DFT results

- La2YMg (space group Pmmm): r2SCAN formation energy -0.01 eV per atom
- Ag3 Mg3 Zn2 (space group No. 189): OFR2 (remark: doubtful: it includes the strain energy of another functional's geometry) formation energy -0.08 eV per atom
- Pb1 Pt5 (space group No. 65): HSE06 formation energy -0.12 eV per atom
- C2 Mo1 Nb1 W2 (space group No. 6): r²SCAN+rVV10 formation energy -0.21 eV per atom
- Be1 Cd1 Te4 Zn2 (space group No. 111): AM05 (remark: doubtful: it includes the strain energy of another functional's geometry) formation energy -0.36 eV per atom
- Ag1 Bi1 Cu1 (space group No. 186): vdW-DF3-opt2 formation energy 0.22 eV per atom
- HfMoSi (space group Fmmm): vdW-DF3-opt2 formation energy -0.48 eV per atom
- PdAuAgIn (space group I-4m2): r2SCAN formation energy -0.29 eV per atom
- Bi1 C1 La1 Ni2 (space group No. 63): rSCAN (remark: doubtful: it includes the strain energy of another functional's geometry) formation energy -0.24 eV per atom
- Fe3 Ni2 Pt1 (space group No. 65): MS1 (remark: doubtful: it includes the strain energy of another functional's geometry) formation energy -0.20 eV per atom
- Ga1 Ni2 Pd1 (space group No. 123): LDA (remark: doubtful: it includes the strain energy of another functional's geometry) formation energy -0.33 eV per atom
- AuCuZnAl (space group P4mm): HSE06 (remark: doubtful: it includes the strain energy of another functional's geometry) formation energy -0.23 eV per atom
- Ba1 Ni2 Si2 (space group No. 12): optB86b-vdW formation energy -0.57 eV per atom
- NbTiSi2 (space group Pmn21): r2SCAN formation energy -0.72 eV per atom
- Ag2 S3 Si1 (space group No. 14): SevenNet-0 (machine-learned potential) formation energy -0.38 eV per atom
- Al2 Mn7 (space group No. 164): r2SCAN (remark: doubtful) formation energy -0.06 eV per atom
- Cl2 Hg1 O2 Pb1 Sn1 (space group No. 8): MACE-MPA-0 (machine-learned potential) formation energy -1.10 eV per atom
- Al2 B2 Ba1 O7 (space group No. 155): r2SCAN formation energy -2.71 eV per atom
- C1 N3 Ta2 V2 (space group No. 6): r2SCAN formation energy -1.05 eV per atom
- Hf1 N2 Ti2 Zr1 (space group No. 6): TM formation energy -1.32 eV per atom
- Hf3 N4 Sc2 (space group No. 164): BEEF-vdW formation energy -1.66 eV per atom
- Al2 Cd2 S2 Se3 (space group No. 164): PBEsol+D3(BJ) formation energy -0.73 eV per atom
- Cl1 Sb1 Se1 (space group No. 160): RPA@r²SCAN (remark: doubtful: it includes the strain energy of another functional's geometry) formation energy -0.52 eV per atom
- Al1 Sn1 V6 (space group No. 200): PBEsol formation energy -0.12 eV per atom